Calculated properties

GeSiTe3 (P-31m) by r2SCAN+rVV10 → mass density 5.54 g/cm3, ΔE vs. competing phases 10 meV per atom, energy of cohesion 3.34 eV/atom, DOS(EF) 0.46 per eV per atom
Ir3 Y2 Zr5 (Cmc2_1) by DFT-r2SCAN → mass density 9.18 g/cm3, ΔE vs. competing phases 38 meV per atom, energy of cohesion 6.50 eV/atom, DOS(EF) 0.96 per eV per atom
Ca1 O9 Sr2 Zr3 (P4/mmm) by r2SCAN+rVV10 → mass density 4.99 g/cm3, ΔE vs. competing phases 105 meV per atom, energy of cohesion 6.84 eV/atom
DyS (Fm-3m) by DFT-r2SCAN → mass density 7.75 g/cm3, ΔE vs. competing phases -36 meV per atom, DOS(EF) 0.42 per eV per atom
ScNiGa (Pnma) by DFT-r2SCAN → mass density 6.18 g/cm3, ΔE vs. competing phases -27 meV per atom, energy of cohesion 4.52 eV/atom, DOS(EF) 0.59 per eV per atom
AgHg2GaS4 (Pmn21) by r2SCAN+rVV10 → mass density 6.28 g/cm3, ΔE vs. competing phases 23 meV per atom, energy of cohesion 2.91 eV/atom
Ba1 O6 Ta2 (P-31m) by DFT-r2SCAN → mass density 7.02 g/cm3, ΔE vs. competing phases 17 meV per atom, energy of cohesion 7.15 eV/atom; vs experiment: Ba1 O6 Ta2 (hexagonal, P6/mmm): density 7.65 g/cm³ (experimental density)
In3 Pt4 Sr2 (Cmce) by DFT-r2SCAN → mass density 11.10 g/cm3, ΔE vs. competing phases 30 meV per atom, energy of cohesion 4.52 eV/atom, DOS(EF) 0.38 per eV per atom
Ag2 Ca1 (Imma) by DFT-r2SCAN → mass density 6.15 g/cm3, ΔE vs. competing phases -27 meV per atom, energy of cohesion 2.89 eV/atom, DOS(EF) 0.36 per eV per atom
Cr3 O28 P8 Se1 Zn4 (P1) by r2SCAN+U → mass density 3.88 g/cm3, ΔE vs. competing phases 122 meV per atom
La16MgPd15Sb32 (I-42m) by r2SCAN+rVV10 → mass density 7.82 g/cm3, ΔE vs. competing phases 12 meV per atom, energy of cohesion 4.52 eV/atom, DOS(EF) 0.62 per eV per atom
Ba3 Bi1 P1 (P2_1/c) by r2SCAN+rVV10 → mass density 5.37 g/cm3, ΔE vs. competing phases 35 meV per atom, energy of cohesion 3.74 eV/atom
Hf5 Si3 (P6_3/mcm) by DFT-PBEsol → mass density 11.26 g/cm3, ΔE vs. competing phases 34 meV per atom, DOS(EF) 0.38 per eV per atom; vs experiment: density 10.83 g/cm³ (Mn5Si3 type)
Ba3 Fe3 N5 (P-1) by DFT-r2SCAN → mass density 5.80 g/cm3, ΔE vs. competing phases 19 meV per atom, energy of cohesion 4.56 eV/atom, DOS(EF) 0.19 per eV per atom
Ni1 Sr3 Zn2 (Pnma) by DFT-r2SCAN → mass density 4.19 g/cm3, ΔE vs. competing phases 24 meV per atom, energy of cohesion 2.30 eV/atom, DOS(EF) 0.71 per eV per atom
Ce1 Hf3 O8 (P-1) by DFT-r2SCAN → mass density 9.10 g/cm3, ΔE vs. competing phases 62 meV per atom, energy of cohesion 7.53 eV/atom